Computed values

- amorphous SiO2 with 4.1 OH/nm², reaction O-H* + HfCp(NMe2)3 → O-Hf(C5H5)(NMe2)2* + HNMe2 (HfCp(NMe2)3 = (cyclopentadienyl)tris(dimethylamido)hafnium) at a full inhibitor layer of acetic acid (bound by AcOH + OH* → C2H3O2* + H2O; 3.4 per nm²), 1.45 nm² cell: rev-vdW-DF2//r2SCAN+rVV10 (remark: not checked against measurements; an unconfirmed saddle; one patch of a glass that a learned potential made; the slab has a lower form) TS energy relative to separated reactants 0.07 eV, surface reaction barrier starting from the adsorbed state 0.77 eV, ETS(inhibited) − ETS(uninhibited), each at its best site 1.53 eV
- 2×1-reconstructed Si(100) with both atoms of each dimer terminated by one H apiece, reaction [C4H9O3P]H* + HfCl4 → [C4H9O3P]HfCl3* + HCl at a full inhibitor layer of butylphosphonic acid (bound by BuPO3H2 + H* → PC4H10O3* + H2; 5.1 per nm²), 1.18 nm² cell: optB88-vdW//r2SCAN+rVV10 (remark: not checked against measurements; from a constrained structure, not a true saddle; the products lie above the transition state) TS energy relative to separated reactants 1.34 eV
- bare Cu(111), reaction [C4H10O3P]* + Ru(dmbd)(CO)3 → [C4H10O3P]Ru(dmbd)(CO)2* + CO (Ru(dmbd)(CO)3 = tricarbonyl(2,3-dimethylbutadiene)ruthenium) at a full inhibitor layer of butylphosphonic acid (bound by BuPO3H2 → PC4H10O3* + ½ H2; 5.4 per nm²), 1.48 nm² cell: optB88-vdW//r2SCAN+rVV10 (remark: not checked against measurements; from a constrained structure, not a true saddle) TS energy relative to separated reactants 5.01 eV, surface reaction barrier starting from the adsorbed state 5.60 eV
- bare TiN(100), reaction [CH3S]* + MoCl5 → Cl* + [CH3S]MoCl4 at a full inhibitor layer of methanethiol (bound by MeSH → CH3S* + ½ H2; 6.2 per nm²), 1.78 nm² cell: r2SCAN+rVV10 (remark: not checked against measurements; from a constrained structure, not a true saddle) TS energy relative to separated reactants -0.64 eV